Relaxed structures from a DFT study of interstitial O near the interface of amorphous HfO2 on monolayer WS2

They can include metastable forms and reference structures, such as a clean host or a free molecule. Learned potentials proposed many of the starting structures, and made any amorphous part.

A periodic cell (H8Hf46O97S32W16, charge -1, net moment 1 μB), relaxed in r2SCAN+rVV10:
199
Lattice="12.6808 0 0 0 10.9819 0 0 0 19.6542" pbc="T T T"
S 1.489 1.461 1.503
S 4.637 1.467 1.521
S 7.797 1.456 1.482
S 11 1.462 1.494
S 3.066 4.206 1.547
S 6.215 4.202 1.51
S 9.41 4.185 1.491
S 12.591 4.193 1.497
S 1.495 6.942 1.505
S 7.798 6.946 1.49
S 10.995 6.931 1.464
S 4.628 6.966 1.55
S 3.08 9.704 1.511
S 6.225 9.705 1.529
S 9.409 9.709 1.478
S 12.599 9.695 1.464
W 9.399 0.543 3.036
W 12.578 0.53 3.049
W 7.817 3.287 3.048
W 9.399 6.03 3.033
W 11.002 8.774 3.015
W 3.057 0.548 3.083
W 6.228 0.55 3.082
W 1.476 3.282 3.089
W 4.65 3.287 3.097
W 10.996 3.289 3.063
W 3.062 6.036 3.103
W 6.231 6.036 3.075
W 12.579 6.029 3.052
W 1.485 8.776 3.055
W 4.651 8.789 3.097
W 7.825 8.78 3.054
S 1.448 1.439 4.626
S 10.97 1.441 4.613
S 7.832 1.461 4.61
S 6.252 4.205 4.638
S 9.402 4.209 4.613
S 12.566 4.214 4.634
S 10.973 6.95 4.58
S 1.465 6.955 4.641
S 7.833 6.954 4.616
S 3.051 9.695 4.647
S 6.255 9.698 4.648
S 9.426 9.681 4.588
S 12.574 9.673 4.593
S 4.643 1.454 4.657
S 3.065 4.2 4.67
S 4.662 6.953 4.658
H 8.237 0.232 7.099
O 6.498 0.96 7.113
H 11.207 7.38 7.05
O 2.367 1.948 7.225
H 9.202 3.417 7.182
O 12.035 2.585 7.341
O 11.837 10.593 7.308
H 6.293 5.503 7.424
O 12.098 7.461 7.415
O 9.111 10.872 7.359
O 6.763 6.347 7.546
Hf 10.731 1.181 7.632
O 1.535 4.726 7.611
O 3.571 6.615 7.552
O 5.291 3.949 7.74
O 9.062 2.815 7.932
O 4.267 9.787 7.93
O 1.842 9.677 7.979
Hf 3.546 4.74 8.23
Hf 2.917 0.434 8.361
Hf 1.005 2.828 8.365
O 11.009 4.959 8.391
O 4.879 1.267 8.506
O 7.488 9.051 8.51
Hf 12.588 9.229 8.461
Hf 6.531 2.604 8.561
Hf 0.088 5.793 8.604
Hf 6.019 10.474 8.584
Hf 3.259 8.138 8.701
O 1.288 7.447 9.116
O 0.953 1.071 9.327
Hf 7.148 7.129 9.273
O 7.545 0.776 9.395
O 10.638 8.821 9.432
O 10.494 0.676 9.526
O 2.946 3.175 9.533
O 7.47 4.302 9.523
O 9.054 6.388 9.461
Hf 9.058 10.076 9.455
Hf 9.566 4.371 9.632
O 5.186 7.803 9.597
O 0.653 4.24 10.004
O 3.545 5.575 10.099
O 3.051 0.142 10.345
O 0.409 9.639 10.407
O 5.907 2.55 10.518
O 12.12 6.519 10.46
O 11.11 3.168 10.605
O 5.729 10.543 10.62
O 3.034 8.232 10.851
O 8.389 8.526 10.854
Hf 10.15 7.32 10.961
O 8.538 2.675 11.134
O 6.541 6.181 11.096
Hf 1.109 0.466 11.245
Hf 0.862 7.858 11.221
Hf 6.988 1.043 11.41
Hf 10.25 1.567 11.384
Hf 2.761 4.009 11.357
O 10.201 5.307 11.428
Hf 4.616 6.785 11.361
O 8.844 10.91 11.372
Hf 6.812 4.134 11.523
Hf 12.13 4.667 11.677
Hf 4.039 10.093 11.761
O 1.444 5.524 11.985
O 1.702 2.295 12.085
O 4.784 4.451 12.175
O 11.586 8.227 12.156
O 11.994 0.732 12.269
O 5.269 8.53 12.44
O 2.083 10.23 12.527
Hf 8.223 9.296 12.772
O 4.559 0.555 12.966
O 9.228 7.381 13.003
O 6.753 2.457 13.06
O 8.133 4.683 13.058
O 1.434 7.892 13.096
O 7.093 10.869 13.189
O 3.704 6.591 13.271
O 9.774 1.676 13.37
O 12.244 3.569 13.395
O 2.725 4.024 13.629
O 9.915 9.808 13.569
O 12.138 6.136 13.683
Hf 1.743 6.075 14.034
Hf 1.28 2.597 14.149
Hf 11.017 7.931 14.081
Hf 11.141 0.337 14.193
O 5.972 5.986 14.222
Hf 8.476 3.013 14.274
Hf 5.034 7.822 14.337
Hf 5.832 0.89 14.431
Hf 4.575 4.503 14.414
Hf 8.014 6.277 14.405
O 7.181 8.329 14.429
Hf 1.585 9.456 14.407
O 12.219 9.562 14.607
O 1.67 0.551 14.685
O 3.532 9.114 14.868
O 4.719 2.518 15.093
Hf 11.508 4.772 15.202
O 9.953 6.178 15.161
O 0.886 4.544 15.334
O 12.4 1.761 15.38
O 1.371 7.527 15.431
O 7.472 1.777 15.529
O 10.125 3.272 15.497
O 7.775 4.523 15.526
O 3.332 5.699 15.544
O 5.686 10.28 15.662
O 10.135 0.536 15.866
O 9.861 8.723 15.931
O 2.231 2.601 16.117
O 11.95 6.564 16.425
O 5.211 7.789 16.38
O 7.812 6.923 16.503
O 5.261 4.486 16.612
Hf 7.064 8.889 16.609
Hf 1.252 0.728 16.739
O 1.617 9.677 16.683
Hf 3.869 9.506 16.876
Hf 11.18 2.094 17.068
Hf 4.207 2.485 17.078
Hf 10.13 7.116 17.134
O 11.789 4.095 17.189
O 8.037 10.524 17.222
O 3.321 0.54 17.299
Hf 1.196 3.99 17.306
Hf 7.166 5.062 17.34
Hf 0.795 7.731 17.281
O 12.038 0.129 17.446
Hf 10.22 10.184 17.413
Hf 7.716 1.561 17.495
Hf 3.769 5.973 17.471
O 3.04 7.905 17.834
O 5.771 1.584 17.9
O 1.583 5.922 17.893
O 0.521 2.223 18.035
O 11.565 8.465 17.971
O 3.216 3.99 18.08
O 9.71 1.284 18.235
O 7.805 3.435 18.162
O 5.623 9.431 18.163
O 9.138 5.658 18.251
O 8.905 8.495 18.297
O 5.641 6.08 18.533
H 5.828 10.293 18.555
H 9.514 4.865 18.651
H 5.797 6.897 19.024
H 8.761 8.28 19.224

A periodic cell (H8Hf46O97S32W16, charge -2), relaxed in r2SCAN+rVV10:
199
Lattice="12.6808 0 0 0 10.9819 0 0 0 19.6542" pbc="T T T"
S 0.011 9.73 1.449
S 1.587 1.503 1.488
S 4.73 1.511 1.523
S 7.879 1.498 1.468
S 11.09 1.501 1.466
S 0.003 4.235 1.481
S 6.3 4.248 1.511
S 9.496 4.227 1.476
S 3.163 4.252 1.546
S 1.59 6.982 1.5
S 7.88 6.987 1.492
S 11.083 6.97 1.451
S 3.175 9.745 1.51
S 6.314 9.747 1.531
S 9.495 9.745 1.463
S 4.72 7.012 1.558
W 9.49 0.586 3.014
W 12.667 0.572 3.026
W 7.908 3.327 3.037
W 11.086 3.326 3.041
W 9.489 6.07 3.022
W 12.668 6.07 3.04
W 1.575 8.817 3.047
W 11.091 8.816 3.001
W 3.148 0.59 3.079
W 6.323 0.595 3.082
W 1.566 3.323 3.075
W 4.741 3.329 3.1
W 3.151 6.079 3.106
W 6.32 6.077 3.082
W 4.741 8.832 3.102
W 7.917 8.823 3.053
S 1.53 1.481 4.611
S 7.935 1.506 4.597
S 11.061 1.479 4.589
S 6.349 4.242 4.639
S 9.498 4.246 4.598
S 12.65 4.25 4.618
S 1.547 6.997 4.635
S 7.929 6.994 4.616
S 11.063 6.992 4.566
S 3.134 9.739 4.646
S 9.521 9.732 4.58
S 12.661 9.72 4.579
S 4.736 1.494 4.661
S 3.147 4.238 4.667
S 4.749 6.995 4.667
S 6.349 9.744 4.651
O 6.766 1.006 7.126
H 11.183 7.37 7.078
H 8.207 0.426 7.204
O 2.341 1.915 7.222
O 12.051 2.557 7.295
H 9.625 3.45 7.267
O 11.84 10.54 7.296
H 6.276 5.506 7.419
O 12.084 7.441 7.416
O 9.1 10.95 7.412
O 6.744 6.35 7.539
O 3.524 6.617 7.529
O 1.5 4.711 7.599
Hf 10.761 1.143 7.707
O 5.205 3.945 7.675
O 4.266 9.758 7.903
O 9.3 2.84 7.952
O 1.827 9.643 8.001
Hf 3.494 4.75 8.221
Hf 2.928 0.423 8.378
Hf 0.989 2.8 8.355
O 10.982 4.966 8.399
Hf 6.026 10.586 8.407
Hf 6.378 2.545 8.505
O 7.444 9.066 8.496
Hf 12.575 9.203 8.476
O 4.771 1.237 8.579
Hf 0.061 5.773 8.609
Hf 3.242 8.13 8.703
O 1.267 7.418 9.129
O 0.885 1.067 9.345
Hf 7.105 7.168 9.261
O 7.506 0.79 9.445
O 10.585 8.787 9.424
O 2.905 3.172 9.524
O 7.441 4.181 9.472
O 8.982 6.339 9.474
Hf 9.01 10.079 9.455
O 10.514 0.613 9.591
Hf 9.519 4.327 9.623
O 5.135 7.723 9.6
O 0.631 4.223 10.014
O 3.486 5.564 10.099
O 2.968 0.093 10.355
O 0.371 9.607 10.432
O 5.834 2.531 10.544
O 12.083 6.497 10.458
O 5.683 10.487 10.55
O 11.079 3.135 10.617
O 8.341 8.502 10.845
Hf 10.103 7.294 10.939
O 3.008 8.211 10.863
O 6.518 6.128 11.061
O 8.509 2.684 11.186
Hf 0.837 7.818 11.224
Hf 1.065 0.437 11.255
Hf 2.698 3.996 11.337
Hf 6.855 0.986 11.402
Hf 10.186 1.548 11.409
O 10.168 5.286 11.433
Hf 4.597 6.733 11.362
O 8.784 10.891 11.385
Hf 6.791 4.087 11.488
Hf 12.082 4.643 11.67
Hf 4.029 10.059 11.712
O 1.397 5.525 11.988
O 1.656 2.279 12.091
O 4.739 4.459 12.172
O 11.544 8.192 12.154
O 11.954 0.717 12.302
O 5.254 8.493 12.433
O 2.079 10.231 12.551
Hf 8.191 9.283 12.763
O 4.622 0.556 12.869
O 9.185 7.366 13
O 6.708 2.451 13.079
O 8.089 4.68 13.062
O 1.396 7.884 13.104
O 7.081 10.85 13.222
O 3.664 6.576 13.286
O 9.741 1.653 13.401
O 12.201 3.563 13.405
O 2.674 4.015 13.624
O 9.886 9.787 13.572
O 12.108 6.128 13.704
Hf 1.701 6.061 14.037
Hf 1.233 2.586 14.148
Hf 10.979 7.916 14.067
Hf 11.106 0.312 14.206
O 5.933 5.974 14.232
Hf 8.433 3.004 14.253
Hf 4.997 7.811 14.331
Hf 5.804 0.887 14.424
Hf 4.533 4.488 14.385
Hf 7.977 6.262 14.4
O 7.145 8.317 14.435
Hf 1.557 9.449 14.406
O 12.187 9.537 14.618
O 1.636 0.542 14.697
O 3.503 9.109 14.875
O 4.662 2.5 15.079
Hf 11.467 4.762 15.21
O 9.917 6.176 15.165
O 0.845 4.531 15.343
O 12.362 1.745 15.39
O 1.348 7.513 15.44
O 7.433 1.769 15.528
O 10.085 3.264 15.505
O 7.747 4.51 15.529
O 3.294 5.667 15.548
O 5.649 10.281 15.672
O 10.095 0.524 15.882
O 9.803 8.723 15.947
O 2.191 2.591 16.123
O 11.915 6.55 16.442
O 5.179 7.782 16.377
O 7.774 6.911 16.512
O 5.23 4.459 16.616
Hf 7.035 8.88 16.598
Hf 1.217 0.718 16.747
O 1.586 9.667 16.694
Hf 3.84 9.496 16.88
Hf 11.14 2.084 17.071
Hf 4.172 2.48 17.07
Hf 10.091 7.113 17.134
O 11.751 4.083 17.2
O 7.995 10.514 17.247
O 3.287 0.53 17.306
Hf 1.158 3.978 17.312
Hf 7.131 5.048 17.336
Hf 0.762 7.721 17.282
Hf 10.182 10.176 17.431
O 12.002 0.12 17.457
Hf 7.682 1.553 17.49
Hf 3.732 5.956 17.466
O 3.012 7.89 17.837
O 5.737 1.584 17.896
O 1.548 5.911 17.901
O 0.487 2.213 18.045
O 11.531 8.462 17.973
O 3.179 3.976 18.085
O 9.675 1.277 18.246
O 7.775 3.426 18.167
O 5.595 9.402 18.171
O 9.106 5.65 18.252
O 8.875 8.484 18.316
O 5.602 6.073 18.53
H 9.488 4.854 18.64
H 5.812 10.255 18.574
H 5.755 6.916 18.977
H 8.72 8.242 19.234

A periodic cell (H8Hf46O97S32W16, charge -2), relaxed in r2SCAN+rVV10:
199
Lattice="12.6808 0 0 0 10.9819 0 0 0 19.6542" pbc="T T T"
S 7.977 1.404 1.411
S 11.216 1.41 1.407
S 0.122 4.145 1.446
S 9.599 4.135 1.428
S 11.196 6.869 1.418
S 0.129 9.63 1.422
S 9.609 9.629 1.418
S 1.702 1.407 1.464
S 4.829 1.417 1.501
S 3.274 4.159 1.532
S 6.394 4.158 1.486
S 1.703 6.888 1.485
S 7.976 6.883 1.466
S 3.283 9.645 1.498
S 6.41 9.639 1.501
S 4.819 6.918 1.558
W 9.61 0.491 2.936
W 0.094 0.479 2.993
W 6.432 0.494 3.039
W 8.014 3.232 2.995
W 11.192 3.232 2.99
W 0.095 5.972 3.013
W 9.595 5.969 2.986
W 1.681 8.722 3.035
W 8.018 8.721 3.017
W 11.207 8.714 2.967
W 3.256 0.492 3.061
W 1.673 3.226 3.052
W 4.849 3.232 3.085
W 3.254 5.982 3.097
W 6.423 5.977 3.066
W 4.846 8.737 3.094
S 8.073 1.394 4.511
S 11.161 1.393 4.536
S 11.167 6.89 4.533
S 9.631 9.645 4.515
S 1.633 1.384 4.59
S 4.854 1.391 4.635
S 0.066 4.148 4.583
S 6.466 4.137 4.619
S 9.605 4.142 4.559
S 1.644 6.899 4.621
S 8.041 6.895 4.588
S 0.079 9.633 4.558
S 3.239 9.644 4.634
S 6.467 9.653 4.624
S 3.249 4.137 4.653
S 4.855 6.895 4.659
H 9.245 10.235 6.722
O 7.034 1.929 6.84
H 7.727 1.263 6.963
H 11.253 7.394 6.982
O 2.399 1.984 7.239
O 12.095 2.556 7.274
O 11.728 10.624 7.277
H 6.193 5.471 7.376
O 12.122 7.512 7.383
O 9.063 10.918 7.38
O 6.582 6.349 7.531
O 1.5 4.778 7.594
O 3.506 6.714 7.564
Hf 10.641 1.347 7.739
O 5.125 3.98 7.702
O 4.187 9.774 7.868
O 1.778 9.734 8.02
O 9.337 2.765 8.247
Hf 1.002 2.863 8.337
Hf 3.461 4.844 8.25
Hf 2.943 0.476 8.381
O 11.007 5.044 8.401
Hf 12.485 9.317 8.43
O 4.917 1.067 8.467
Hf 6.303 2.619 8.538
O 7.449 9 8.486
Hf 0.059 5.846 8.623
Hf 3.15 8.215 8.719
Hf 5.845 10.214 8.919
Hf 7.097 7.075 9.244
O 1.222 7.504 9.172
O 7.377 0.629 9.337
O 0.931 1.139 9.337
O 8.968 6.386 9.411
O 10.559 8.775 9.397
Hf 8.994 10.07 9.445
O 7.351 4.302 9.512
Hf 9.508 4.286 9.508
O 10.506 0.584 9.591
O 2.935 3.244 9.551
O 5.175 8.074 9.632
O 0.619 4.268 9.995
O 3.492 5.67 10.121
O 2.998 0.141 10.395
O 0.296 9.71 10.407
O 12.071 6.541 10.492
O 5.824 2.522 10.597
O 11.075 3.157 10.607
Hf 10.067 7.287 10.925
O 2.962 8.287 10.89
O 8.314 8.527 10.856
O 5.635 10.555 10.854
O 8.458 2.659 11.149
O 6.413 6.203 11.053
Hf 1.021 0.512 11.231
Hf 0.754 7.942 11.231
Hf 6.973 1.077 11.423
Hf 10.193 1.57 11.372
Hf 2.703 4.045 11.373
O 10.138 5.304 11.414
Hf 4.528 6.89 11.376
O 8.776 10.91 11.366
Hf 6.734 4.139 11.5
Hf 12.056 4.676 11.652
Hf 3.888 10.122 11.896
O 1.368 5.521 12.013
O 1.641 2.329 12.098
O 4.712 4.431 12.202
O 11.478 8.253 12.152
O 11.93 0.773 12.303
O 5.174 8.565 12.51
O 1.913 10.24 12.551
Hf 8.133 9.304 12.767
O 9.131 7.389 13.005
O 6.679 2.455 13.096
O 8.045 4.695 13.054
O 1.351 7.905 13.111
O 4.353 0.54 13.159
O 3.627 6.602 13.243
O 7.008 10.888 13.204
O 9.693 1.682 13.371
O 12.176 3.607 13.41
O 9.816 9.828 13.578
O 2.649 4.042 13.664
O 12.068 6.176 13.721
Hf 1.66 6.088 14.036
Hf 10.917 7.947 14.065
Hf 11.051 0.353 14.2
Hf 1.197 2.613 14.155
O 5.898 5.988 14.225
Hf 8.4 3.025 14.272
Hf 4.508 4.496 14.402
Hf 7.936 6.287 14.405
Hf 4.939 7.8 14.377
O 7.093 8.336 14.444
Hf 1.48 9.462 14.441
Hf 5.768 0.897 14.459
O 12.118 9.568 14.622
O 1.58 0.555 14.712
O 3.441 9.111 14.886
O 4.662 2.541 15.12
Hf 11.437 4.793 15.213
O 9.878 6.202 15.166
O 12.319 1.781 15.389
O 0.817 4.568 15.357
O 10.054 3.292 15.498
O 7.704 4.534 15.529
O 3.295 5.764 15.527
O 1.276 7.537 15.452
O 7.414 1.8 15.561
O 5.614 10.293 15.704
O 10.056 0.554 15.88
O 9.752 8.746 15.945
O 2.154 2.615 16.13
O 5.142 7.802 16.411
O 11.867 6.559 16.478
O 7.732 6.927 16.509
O 5.187 4.502 16.627
Hf 7 8.901 16.621
O 1.534 9.69 16.707
Hf 1.177 0.743 16.754
Hf 3.799 9.526 16.89
Hf 11.104 2.109 17.074
Hf 4.132 2.506 17.089
Hf 10.041 7.135 17.136
O 11.713 4.101 17.204
O 3.247 0.554 17.315
Hf 1.117 4.004 17.323
Hf 7.093 5.071 17.34
Hf 0.71 7.742 17.298
O 7.96 10.543 17.25
Hf 10.139 10.201 17.428
O 11.961 0.145 17.454
Hf 7.645 1.578 17.518
Hf 3.7 5.996 17.467
O 2.968 7.923 17.847
O 5.696 1.613 17.917
O 1.513 5.939 17.9
O 11.469 8.494 17.977
O 0.45 2.234 18.054
O 3.14 4.014 18.082
O 7.745 3.454 18.175
O 5.55 9.436 18.189
O 9.644 1.3 18.251
O 9.07 5.669 18.253
O 8.795 8.499 18.301
O 5.573 6.096 18.531
H 9.452 4.874 18.642
H 5.761 10.297 18.579
H 5.727 6.93 18.991
H 8.637 8.267 19.222

A periodic cell (H8Hf46O97S32W16, charge -2), relaxed in r2SCAN+rVV10:
199
Lattice="12.6808 0 0 0 10.9819 0 0 0 19.6542" pbc="T T T"
S 1.456 1.284 1.52
S 4.597 1.289 1.525
S 7.766 1.281 1.464
S 10.978 1.29 1.497
S 3.025 4.029 1.549
S 6.176 4.03 1.497
S 9.376 4.015 1.481
S 12.562 4.025 1.501
S 1.461 6.776 1.516
S 7.767 6.773 1.488
S 10.966 6.763 1.472
S 3.043 9.532 1.527
S 6.188 9.516 1.529
S 9.383 9.528 1.5
S 12.569 9.524 1.484
S 4.584 6.791 1.554
W 9.367 0.379 3.029
W 7.78 3.111 3.04
W 9.365 5.853 3.032
W 10.978 8.597 3.034
W 3.025 0.372 3.1
W 6.201 0.37 3.068
W 12.546 0.361 3.068
W 1.441 3.108 3.099
W 4.618 3.118 3.094
W 10.96 3.122 3.059
W 3.025 5.86 3.107
W 6.196 5.858 3.067
W 12.547 5.858 3.059
W 1.452 8.605 3.074
W 4.615 8.612 3.107
W 7.784 8.599 3.06
S 7.799 1.28 4.593
S 10.932 1.285 4.617
S 6.223 4.033 4.629
S 9.359 4.03 4.611
S 12.527 4.044 4.635
S 7.797 6.769 4.616
S 10.938 6.767 4.592
S 9.387 9.514 4.582
S 12.541 9.506 4.615
S 1.417 1.27 4.65
S 4.627 1.284 4.658
S 3.034 4.025 4.672
S 1.432 6.778 4.651
S 4.631 6.768 4.66
S 3.022 9.518 4.664
S 6.221 9.526 4.652
H 9.222 10.2 6.724
O 7.386 2.627 6.928
H 11.318 7.405 6.97
O 2.456 1.986 7.222
O 12.205 2.529 7.223
H 8.328 2.652 7.22
O 11.887 10.616 7.27
H 6.244 5.489 7.352
O 12.188 7.516 7.374
O 9.193 10.882 7.406
O 6.608 6.371 7.538
O 3.527 6.774 7.542
O 1.532 4.796 7.577
Hf 10.769 1.294 7.699
O 5.088 4.042 7.668
O 4.26 9.782 7.864
O 1.857 9.75 8.036
O 9.555 2.788 8.24
O 5.019 1.074 8.313
Hf 1.073 2.874 8.323
Hf 3.47 4.921 8.251
Hf 3.01 0.48 8.354
O 11.077 5.06 8.414
Hf 6.254 2.695 8.514
O 7.524 9.009 8.473
Hf 12.567 9.302 8.456
Hf 0.114 5.868 8.624
Hf 3.221 8.245 8.741
Hf 5.936 10.232 8.889
Hf 7.163 7.087 9.24
O 1.282 7.529 9.178
O 7.44 0.66 9.304
O 1.001 1.162 9.335
O 9.039 6.406 9.411
O 10.637 8.787 9.399
Hf 9.073 10.093 9.43
O 3.008 3.28 9.54
O 7.416 4.333 9.502
Hf 9.572 4.306 9.527
O 10.605 0.586 9.58
O 5.247 8.091 9.635
O 0.713 4.298 10.009
O 3.536 5.731 10.12
O 3.085 0.18 10.369
O 0.382 9.727 10.423
O 12.131 6.562 10.494
O 5.877 2.566 10.59
O 11.162 3.186 10.616
O 5.7 10.597 10.817
Hf 10.132 7.313 10.926
O 3.033 8.317 10.909
O 8.384 8.555 10.85
O 8.541 2.696 11.112
O 6.491 6.235 11.056
Hf 1.097 0.541 11.228
Hf 0.824 7.949 11.245
Hf 10.273 1.591 11.349
O 8.846 10.946 11.344
Hf 7.046 1.114 11.382
Hf 2.745 4.085 11.356
O 10.203 5.326 11.417
Hf 4.603 6.907 11.393
Hf 6.801 4.174 11.494
Hf 12.124 4.706 11.656
Hf 3.966 10.154 11.875
O 1.432 5.584 12.013
O 1.711 2.366 12.094
O 11.548 8.28 12.148
O 4.777 4.506 12.187
O 12.006 0.805 12.292
O 5.257 8.604 12.498
O 2.004 10.29 12.551
Hf 8.205 9.344 12.755
O 8.111 4.735 13.05
O 9.204 7.427 13.003
O 4.427 0.579 13.137
O 6.761 2.493 13.071
O 1.422 7.952 13.12
O 7.075 10.929 13.17
O 9.768 1.727 13.349
O 3.703 6.653 13.269
O 12.252 3.648 13.414
O 9.888 9.872 13.565
O 2.717 4.09 13.65
O 12.142 6.22 13.731
Hf 1.729 6.133 14.044
Hf 10.988 7.991 14.063
Hf 11.123 0.399 14.187
Hf 1.274 2.655 14.153
O 5.97 6.043 14.23
Hf 8.475 3.066 14.262
Hf 5.84 0.942 14.431
Hf 4.572 4.556 14.4
Hf 8.01 6.327 14.404
Hf 5.026 7.867 14.377
O 7.177 8.383 14.442
Hf 1.553 9.511 14.44
O 12.191 9.617 14.611
O 1.659 0.601 14.71
O 3.51 9.151 14.887
O 4.741 2.594 15.106
Hf 11.51 4.834 15.217
O 9.953 6.243 15.168
O 12.396 1.82 15.386
O 0.889 4.608 15.357
O 7.485 1.842 15.545
O 10.128 3.33 15.492
O 7.781 4.575 15.527
O 3.35 5.788 15.544
O 1.341 7.581 15.458
O 5.689 10.324 15.666
O 10.13 0.597 15.867
O 9.844 8.783 15.934
O 2.234 2.66 16.125
O 5.214 7.846 16.415
O 11.941 6.588 16.496
O 7.81 6.973 16.507
O 5.263 4.552 16.626
Hf 7.068 8.948 16.616
O 1.602 9.734 16.708
Hf 1.251 0.787 16.752
Hf 3.865 9.568 16.887
Hf 11.178 2.149 17.069
Hf 4.211 2.549 17.077
Hf 10.116 7.173 17.14
O 11.79 4.135 17.202
O 8.036 10.588 17.23
O 3.321 0.597 17.305
Hf 1.197 4.045 17.32
Hf 7.167 5.117 17.339
Hf 0.784 7.78 17.304
Hf 10.213 10.241 17.408
O 12.03 0.19 17.453
Hf 7.716 1.623 17.504
Hf 3.776 6.037 17.477
O 3.037 7.967 17.848
O 5.767 1.64 17.907
O 1.592 5.977 17.908
O 11.54 8.534 17.979
O 0.53 2.276 18.051
O 3.222 4.052 18.083
O 9.708 1.348 18.24
O 7.797 3.494 18.177
O 5.617 9.525 18.168
O 9.142 5.705 18.257
O 8.871 8.546 18.289
O 5.654 6.141 18.54
H 5.812 10.407 18.52
H 9.519 4.911 18.653
H 5.82 6.957 19.026
H 8.737 8.374 19.226
